First-principles data

* β-gallium oxide, complex formed by the hydrogen interstitial and interstitial oxygen (H_i–O_i), spin magnetic moments of 1 and 0 μB in charge states 0 and -1, respectively, metastable in charge state 0: HISS + one-dimensional multiphonon theory with HSE06 coupling (remark: one charge is never the lowest (negative U); the host also self-traps holes; from an extrapolated curve; near or past the s-wave limit, so it only shows fast capture; such values missed their lab check badly, and real capture can be far faster) hole capture cross section by direct multiphonon emission at 300 K for the defect in charge state -1 5e-13 cm²
* zinc-blende ZnTe, hydrogen interstitial (H_i), total magnetization (μB): 0 for q = +1, 1 for q = 0: DD-r2SCAN + one-dimensional multiphonon theory with HSE06 coupling (remark: one charge is never the lowest (negative U); from an extrapolated curve; such values missed their lab check badly, and real capture can be far faster) direct multiphonon electron capture cross-section at 300 K, charge state +1 9.8e-14 cm²
* wurtzite gallium nitride [P6_3mc], complex formed by magnesium replacing gallium and a gallium monovacancy (Mg_Ga–V_Ga), total magnetization (μB): 2 for q = -2, 1 for q = -3: r2SCAN + one-dimensional multiphonon theory with HSE06 coupling (remark: the pair isn't bound at some charges; from an extrapolated curve; other routes probably dominate; such values missed their lab check badly, and real capture can be far faster) hole capture cross section by direct multiphonon emission at 300 K for the defect in charge state -3 2.2e-22 cm²
* anatase (titanium dioxide), bismuth replacing titanium (Bi_Ti), total magnetization (μB): 1 for q = 0, 0 for q = -1: DD-r2SCAN + one-dimensional multiphonon theory with HSE06 coupling (remark: one charge is never the lowest (negative U); the host also self-traps holes; other routes probably dominate; such values missed their lab check badly, and real capture can be far faster) hole capture cross section by direct multiphonon emission at 300 K for the defect in charge state -1 2.1e-23 cm²